With binary-encounter-Bethe (BEB) theory on Hartree-Fock orbitals with an ωB97M-V threshold, we obtain for gaseous CoCp(CO)(NMe3) (name: carbonyl(cyclopentadienyl)(trimethylamine)cobalt) (remark: not checked against measurements; a ground state's spin is unsure) a maximum total EI cross section of 26.0 Å² and an electron energy E_max at peak ionization cross section of 84 eV.